First-principles data

Task: estimate the PBEsol ΔSCF on r2SCAN+rVV10 geometries result for a Ru atom (bonded to 7 C, and to O of the surface) of intact adsorbed Ru(EtCp)2 on pristine (001) facet of m-HfO2 (adsorbed at a surface density of 0.95 × 10¹⁴ per cm²) (remark: not checked against measurements; the surface is metastable, as it has a lower form; partly dissociated, with a bond stretched by over 18%; a bond of the surface opens; less sure for a transition metal in a compound).
Answer: core-level Ru 3d5/2 binding-energy shift (relative to Ru bonded to 10 C in gaseous Ru(EtCp)2) 0.45 eV

Task: estimate the r2SCAN+rVV10 result for Br adsorbed on clean Si(111)-2×2 (adatom and rest-atom structure), 3.9 atoms/nm² (1.53 nm² supercell).
Answer: mean net atomic charge (Bader) before modification, surface Si that gains 1 added Br neighbours 0.24 e, mean net atomic charge (Bader) after modification, surface Si with 1 added Br neighbours 0.63 e, pre-modification average Si–Si back-bond distance (bonds that remain unbroken) at surface Si sites that bind 1 added Br 2.410 angstrom and mean Si–Si back-bond length after modification, intact back bonds of surface Si bonded to 1 added Br 2.437 angstrom

Task: estimate the r2SCAN+rVV10 result for the etch step (*O)3SiF + CF2(g) → (*O)2SiF-CF2-*O (CF2 inserting into the Si-O back bond) on a-SiO2 surface at a coverage of 4.1 F nm⁻² (reactive Si starting with F, O, O, O neighbours at 1.56, 1.61, 1.62, 1.64 Å, losing its 1.62 Å bond, 1.45 nm² simulation cell) (remark: one patch of a glass that a learned potential made; one site of one small amorphous model; the surface is metastable, as it has a lower form; charges from the smooth valence density).
Answer: Bader charge QB (reacting Si, TS) 3.24 e, Bader charge QB (reacting O, TS) -1.49 e and Bader charge QB (reacting C, TS) 1.22 e

Q: What does ωB97M-V/SMD//B3LYP-D4 with 12 explicit outer waters give for [Hf(C6H8N3O2)(OH)3(H2O)] in aqueous solution (capped octahedral, singlet, ligand bound by 1 amine N, 1 carboxyl O and 1 ring N, protonated at ring N; ligand, in any protonation state: L-histidinate)?
A: The total IAO charge on the outer water molecules is -0.24 e.

Q: What does ωB97M-V/SMD//B3LYP-D4 give for TS1 for In-O bond breaking between In(OH)F(H2O) and OIn(OH)2(H2O) in an In2O3 cluster model, by aqueous H2O2 with its O-O bond kept (3 further explicit waters, etchant at 1 mol/L, a path on which the metal first binds the new group; at this point: In-O forms)?
A: The WBI of the In–O bond to the leaving group is 0.36.

Q: What does r2SCAN+rVV10 on rescaled rev-vdW-DF2 geometries give for outward diffusion of O at the Si-terminated IrSi(011) surface (axes b < a < c, the most weakly bound atom of an adsorbed layer of 10.2 O atoms/nm² (8 per cell), with the others left on the surface, from its most stable site up to 2.15 Å deep to that on the surface) (remark: not checked against measurements; the layer reconstructs the surface, and other reconstructions may be lower; a whole plane shifted sideways, so it may depend on the slab's size; the highest saddle may be that of a move along the surface; the saddle leads to a state with a displaced host atom)?
A: The energy barrier for the entire pathway, neglecting zero-point vibrational energy is 1.78 eV.

Q: What does PBEsol ΔSCF on r2SCAN geometries give for an O atom (bonded to 2 Hf at 2.10 to 2.11 Å and 2 Mo at 2.12 to 2.18 Å; 2.6 Å from the defect's centre; 1.7 Å into the monoclinic HfO2(010) from the electrode's outer plane) at interstitial O (1.5 Å outside the electrode's outer plane) in a stack of Mo(110)/m-HfO2(010)/Mo(110) (+5.6 O/nm²) (remark: atoms' shifts narrowly missed their lab check; one small model of the interface; the oxide's binding energies are probably too high)?
A: The Fermi-level-referenced O 1s binding energy (calibrated with one measured line) is 530.84 eV.

Task: estimate the DFT (PBEsol) result for Cu in place of Ru at the RuAl(110) / 3C-SiC(111) (Si-terminated) coincidence interface (one impurity atom per 1.64 nm², near-coincidence match of 13:20 surface cells, in-plane rotation 16.1°, misfit accommodated by straining SiC 0.8% and -1.3%) (remark: the same calculation in r2SCAN missed its lab check; an idealized interface, with no sites tried inside the SiC; includes a transfer of charge that parted faces wouldn't have).
Answer: change in ideal work of separation per segregant atom, Rice-Wang thermodynamic model, segregant on the SiC fracture surface (negative if embrittling) 0.99 eV

Q: What does r2SCAN+rVV10 give for the band of the O-H stretch of hydrogen-bonded OH bonded to two Al (one mode per cell) at the reacting site after the step Ru(dmbd)(CO)3 → Ru(dmbd)(CO)2* + CO (dmbd = 2,3-dimethylbutadiene) on hydroxylated α-Al2O3(0001) with a bridging OH density of 15.3 nm⁻² (1.4 nm² surface cell) (remark: such values missed their lab check in r2SCAN+rVV10; the product may have lower forms; rough for a hydrogen-bonded group)?
A: The band position with Morse anharmonic correction is 3451 cm-1.

Q: What does HSE06 + one-dimensional multiphonon theory give for an iron–vacancy defect pair (Fe_Ga–V_N) in α-GaN (spin-polarized, total moment 5 μB at charge state +1 and 4 μB at charge state 0) (remark: other routes probably dominate; such values missed their lab check badly, and real capture can be far faster)?
A: The direct NMP hole capture cross section, 300 K, charge state 0 is 1.7e-21 cm², the direct NMP hole capture cross section, 150 K, charge state 0 is 4.2e-22 cm², the direct NMP hole capture cross section, 450 K, charge state 0 is 7.5e-21 cm², the hole trapping coefficient at 300 K via direct multiphonon emission, trap charge state 0 prior to capture is 1.7e-14 cm³/s and the Ea of the hole-capture cross-section σp(T) around 300 K (initial charge state q = 0) is 0.08 eV.

Task: estimate the HSE06 on r2SCAN+rVV10 geometries result for t-phase Hf0.5Zr0.5O2 (P42/nmc) with 6.25% Gd (cation-site basis) and 1.56% compensating O vacancies (O-site basis) (in-plane cell vectors of the polar phase's (001) plane scaled by +2% biaxial strain, own orientation of lowest energy, one special quasi-random Hf15Zr15Gd2O63 cell) (remark: the same calculation in r2SCAN+rVV10 missed its lab check; the tetragonal cell is distorted, and is tetragonal only on average).
Answer: ΔE vs. polar Pca21 film -48.9 meV per formula unit

Task: estimate the HSE06-D3//r2SCAN+rVV10 result for CF2 on m-ZrO2(-111) bearing 2.3 singly coordinated OH, 2.3 bridging OH and 2.3 molecular H2O per nm² (adsorbed as the whole molecule, 0.75 per square nanometre) (remark: not checked against measurements; at best metastable, as a reacted form is lower in r2SCAN+rVV10; a bond of the surface opens).
Answer: adsorption energy (negative if bound) -1.77 eV

Task: estimate the r2SCAN+rVV10//rev-vdW-DF2 result for O3 adsorbed on Ru(10-15) precovered with 1.2 chd per nm² (1.69 nm² cell, chd: 1,3-cyclohexadiene) (remark: the same calculation in rev-vdW-DF2 missed its lab check on clean surfaces; includes a transfer of charge that depends on the cell, and is probably overstated; an adsorbed state may be short-lived; only a state on top of the layer, and a chemisorbed one may have been missed; it may split as it lands).
Answer: adsorption energy E_ads (negative = bound) -0.71 eV

Q: What does r2SCAN+rVV10 give for a single Cr atom adsorbed on Nb(110) (remark: this method missed its lab check on barriers)?
A: The ΔE_hop, easy direction is 0.200 eV.